DFT results

| compound | symmetry | system | method | remark | result |
|---|---|---|---|---|---|
| clean Cu(111) | - | TaCl5 adsorbed on a full inhibitor layer of aniline (bound by aniline → C6H6N* + ½ H2; 5.4 per nm²), less one molecule per cell,, 1.48 nm² of surface per supercell | optB88-vdW//r2SCAN+rVV10 | not checked against measurements | molecular adsorption energy (negative if bound) -0.62 eV |
| amorphous ternary oxide containing indium and zinc in a mole ratio of 1 to 3 | - | Zn atom (bonded to 4 O; to 5 O without the defect; 2.41 Å from the defect) at an O vacancy holding two H (charge +2; as one H on metal and a hydroxyl; the missing O was bonded to 1 In and 3 Zn; nearest metals Zn at 2.0 Å, Zn at 2.3 Å, Zn at 2.4 Å, In at 2.4 Å and Zn at 3.2 Å) | LAK on r2SCAN geometries | such values missed their lab check; a learned potential made the glass | quadrupole coupling C_Q of ⁶⁷Zn -25.5 MHz |
| aqueous Si–N bond cleavage in Si(NHSiH$_3$)(NH$_2$)$_2$-NHSiH$_3$ (Si3N4 cluster model) by H2O with the assistance of H$_3$PO$_4$ | - | 3 extra explicit H2O, [etchant] = 1 M, associative pathway | ωB97M-V/SMD//B3LYP-D4 | this method missed its lab check; probably overstates the barrier, as another protonated group would leave first; ωB97M-V's Si-N barriers are far below those from measured etch rates | Gibbs energy barrier at 25 °C (largest rise from the reactants or any minimum reached first) 35.2 kJ/mol; log10 of the Eyring rate per bond in s⁻¹ (25 °C, 1 mol/L of etchant) 6.6 |
| peroxo species hosting self-trapped holes (charge state +2) in amorphous InGaZnO$_4$ from a 3 K/ps quench | - | located within a few Å of an O atom contributing to the VBM, whose bonds were originally 1.80 Å to Ga and 1.91 and 1.98 Å to Zn | DFT (r2SCAN) | a learned potential made the glass; not checked against measurements, and a related check on crystals missed; one site in one model; the holes would rather be in the valence band | transition level below conduction band (+2/0) 1.69 eV; transition level above valence band (+2/0) -0.14 eV |
| a 5-atom Pt cluster on monolayer MoS2 | - | lowest heaped or upright form | r2SCAN+rVV10 | - | shortest Pt-Pt distance within the cluster 2.55 Å; shortest distance to a surface S atom 2.16 Å; net Bader charge on the cluster 0.01 e; net Hirshfeld spin moment on the cluster 1.8 μB; adhesion energy against the free cluster frozen in this shape (positive if bound) 5.70 eV |
| N vacancy with added O near the interface of SiO2 on the polar faces of GaN | - | at a depth of 1.3 Å in GaN, measured from interface 1 between its Ga face (0001) and SiO$_2$ | HISS | one site in one model; the defect moves or rebonds away from this site; not checked against measurements | binding energy (positive if bound) relative to a free O atom (charge +1 before and after) 7.14 eV |
| HfO$_2$:Ce (Pca2₁, Ce on 6.25% of cation sites) | - | (111) film, +3% biaxial strain, Hf$_{30}$Ce$_2$O$_{64}$ SQS cell, single domain, axis 1 = long axis, axis 3 ∥ P (fluorite reference) | r2SCAN+rVV10 | not checked against measurements | elastic constant C44 81 GPa; elastic constant C55 47 GPa; elastic constant C66 98 GPa |
| ferroelectric Pca2_1 Hf$_{0.5}$Zr$_{0.5}$O$_2$(001) film sandwiched between Mo(110) electrodes under short-circuit conditions | - | 8 cation planes thick, ordered alloy, bcc Mo strained to fit the film, abrupt single-domain model, polarization counted from cubic fluorite, with 1/2 O removed and 1/2 F added for each outermost cation at its top interface, polarized toward the top interface | r2SCAN+rVV10 | not checked against measurements | out-of-plane electric field in the film (negative if it opposes the polarization) -0.8 MV/cm |
| cyclic CH(O)CH$_2$CH$_2$CHCHCH adsorbed on the Ru(10$\bar{1}$5) surface | - | - | RPBE//rev-vdW-DF2 | the same calculation in rev-vdW-DF2 missed its lab check | formation energy (against H2O(g), CH4(g) and H2(g)) 6.77 eV |
| wurtzite GaN | P63mc | interstitial W, net spin 2 μB at charge +2 and 1 μB at charge +1, in a metastable form at charge +2 | DD-r2SCAN | such values missed their lab check | emission width at 0 K (electron capture at charge +2) 0.28 eV |
| the gas-phase dissociative electron attachment e⁻ + PdCp(allyl) → PdCp + allyl⁻ | - | - | ωB97M-V//ωB97X-D3(BJ) | not checked against measurements; a structure keeps a stray imaginary mode | thermochemical threshold energy at 0 K 2.30 eV |
| Si(100)-(2×1), with one OH and one H on each dimer, and every OH on the same side of the row | - | C atom (in C12H33HfN4; bonded to 2 H, N and C; C-N 1.45 Å, C-C 1.53 Å; one of 3 alike) of reacted Hf(NEtMe)4 (turned into C12H33HfN4 (with H from the slab, on O)), coverage 0.42 per nm² | r2SCAN ΔSCF on r2SCAN+rVV10 geometries | not checked against measurements; other products may be lower | core-level C 1s binding-energy shift (relative to C bonded to 2 H, N and C in gaseous Hf(NEtMe)4) -0.57 eV; initial-state part of the C 1s shift (relative to C bonded to 2 H, N and C in gaseous Hf(NEtMe)4) 0.30 eV; final-state (screening) part of the C 1s shift (relative to C bonded to 2 H, N and C in gaseous Hf(NEtMe)4) -0.87 eV |
| cobalt monosilicide(310) surface | P2$_1$3 | outer planes as cut: Si/Co/Si/Co at depths of 0.0/0.1/0.4/0.6 Å | optB88-vdW//rev-vdW-DF2 | not checked against measurements | surface energy 2.38 J/m² |
| an isolated pair of neutral Cr and Ru atoms | - | lowest electronic state found, relative to the separate atoms | scalar-relativistic Hartree-Fock | not checked against measurements | interaction energy (1.2 Å apart) 40.25 eV; interaction energy (1.3 Å apart) 25.14 eV; interaction energy (1.4 Å apart) 16.43 eV; interaction energy (1.5 Å apart) 11.50 eV; interaction energy (1.6 Å apart) 8.499 eV; interaction energy (1.8 Å apart) 4.648 eV |
| alpha-aluminum(III) oxide | R$\bar{3}$c | N-vacancy pair ($\mathrm{N_{O}}$–$\mathrm{V_{O}}$), charge -1, atom: Al with 4 O at 1.86 to 2.02 Å and 1 N at 1.88 Å, 1.9 Å from the defect | DFT (r2SCAN) | - | Bader charge of Al (ground state) 2.45 e; change in the Bader charge of Al (from the perfect crystal) -0.06 e |
| a 5-atom Pd cluster on Mo(110) | - | lowest form found, unreacted with the surface | RPBE | the same calculation in r2SCAN+rVV10 missed its lab check; this method wrongly makes the bulk metal magnetic | energy per atom relative to the bulk metal -0.74 eV |
| Ir(CH$_2$CHCH$_2$)(CO)$_3$* + H* → Ir(CO)$_3$* + CH$_3$CHCH$_2$* on Ir(111) | - | - | harmonic transition-state theory on optB88-vdW//rev-vdW-DF2 | the same calculation in rev-vdW-DF2 missed its lab check on barriers; a bond is so stretched that an adsorbate may be little more than its pieces; a ligand is bound by another atom than usual; the saddle is only one stage's, and another may be higher; a lower path, on which other bonds change too, may exist; the barrier may be far too high, as the path may not begin at the reactant's lowest pose; DFT didn't follow the whole path | log10 of the forward rate constant in s⁻¹ (200 °C, per site at unit coverages) -3.4; log10 of the forward rate constant in s⁻¹ (300 °C, per site at unit coverages) -0.1; log10 of the forward rate constant in s⁻¹ (400 °C, per site at unit coverages) 2.1 |
| reaction Ru(Me-amd)* + H* → Ru* + HMe-amd* on Ru/Si-terminated CsCl-type RuSi(110) | - | HMe-amd: N,N'-dimethylacetamidine, Me-amd: N,N'-dimethylacetamidinate | harmonic transition-state theory on r2SCAN+rVV10//rev-vdW-DF2 | the same calculation in rev-vdW-DF2 missed its lab check on barriers; only an estimate, as no saddle converged | log10 of the forward rate constant in s⁻¹ (200 °C, per site at unit coverages) -1.9; log10 of the forward rate constant in s⁻¹ (300 °C, per site at unit coverages) 0.4; log10 of the forward rate constant in s⁻¹ (400 °C, per site at unit coverages) 2.0; log10 of the backward rate constant in s⁻¹ (300 °C, per site at unit coverages) 6.2 |
| alpha-quartz silicon(IV) oxide | P3$_2$21 | S replacing O, charge +1, spin 1/2, about C1 symmetry, nucleus: O with 2 Si at 1.59 to 1.63 Å, 2.87 Å from the atom with the most spin | DD-PBE0 on HSE06 geometries | - | isotropic ¹⁷O hyperfine coupling a -7.04 MHz; axial ¹⁷O hyperfine coupling b (A∥ = a + 2b) -4.13 MHz; quadrupole coupling eQVzz/h of ¹⁷O -5.17 MHz; net spin on the atom (in its Voronoi cell) 0.022 electrons |
| a-In$_2$O$_3$:H_i | - | 180-atom model no. 2, E$_F$ = E$_{CBM}$, chemical potential from ½H$_2$ | HISS | a learned potential made the glass; not checked against measurements; includes a lasting rearrangement of the glass | formation energy at the most stable site (charge -1, as a hydroxyl beside two trapped electrons) 0.62 eV |
| dissociation of adsorbed cyclo[CH(SiCl$_3$)CHCHCHCH] into adsorbed Cp and adsorbed SiCl$_3$ on Si-terminated C54-TiSi$_2$(111) | - | - | r2SCAN+rVV10//rev-vdW-DF2 | the same calculation in rev-vdW-DF2 missed its lab check; a lower path, on which other bonds change too, may exist | activation barrier from the adsorbed reactant 1.25 eV; energy of the transition state relative to the gas-phase reactant 0.46 eV |
| β-Ga2O3 (C2/m) with Ta on 8.33% of the Ga sites (3.2×10²¹ cm⁻³) | - | periodic array of neutral dopants, site beside 6 O, at the undoped r2SCAN lattice, no spin-orbit coupling | DFT (r2SCAN) | the same calculation in HSE06 missed its lab check; dopant states pin the Fermi level, so the carrier count is an estimate | optical effective mass along a (undoped host with as many electrons in rigid bands) 0.547 m_e; optical effective mass along b (undoped host with as many electrons in rigid bands) 0.519 m_e; optical effective mass normal to a and b (undoped host with as many electrons in rigid bands) 0.518 m_e |
| reaction of HCl with Al(OH)$_2$(H$_2$O)–NHAl(OH)$_2$(H$_2$O) (model compound for AlN) that cleaves the Al–N linkage in aqueous solution | - | pathway with the new ligand coordinating to the metal first, 3 additional explicit waters, preformed etchant complex at 1 mol/L | r2SCAN-D4/SMD//B3LYP-D4 | this method missed its lab check; the metal has fewer neighbors than in many solids, so may react far more easily than its film; the metal may hold too few waters; ωB97M-V's barriers on metals are below measured ones; forms with a further bridge, which can be much lower, were left out | Gibbs energy barrier at 25 °C (largest rise from the reactants or any minimum reached first) 55.6 kJ/mol; log10 of the Eyring rate per bond in s⁻¹ (25 °C, 1 mol/L of preassociated etchant) 3.1 |
| amorphous HfO$_2$ surface bearing 6.7 OH groups per nm² | - | reaction O-H* + Hf(MeCp)2Me(OMe) → O-Hf(MeCp)2Me* + MeOH (Hf(MeCp)2Me(OMe) = methoxo(methyl)bis(methylcyclopentadienyl)hafnium) at a full inhibitor layer of trimethoxy(propyl)silane (bound by Si(nPr)(OMe)3 + H* → SiC5H13O2* + CH4O; 2.5 per nm²), 1.19 nm² supercell, gas pressure 10 Pa | transition-state theory on optB88-vdW//r2SCAN+rVV10 | not checked against measurements; a structure isn't fully relaxed; from a constrained structure, not a true saddle; one patch of a glass that a learned potential made; the final products' energy is unknown; with estimated vibrations | log10 of the net rate per site in s⁻¹, ignoring competing reactions (150 °C) -50.0; log10 of the net rate per site in s⁻¹, ignoring competing reactions (250 °C) -41.2; log10 of the net rate per site in s⁻¹, ignoring competing reactions (350 °C) -35.2 |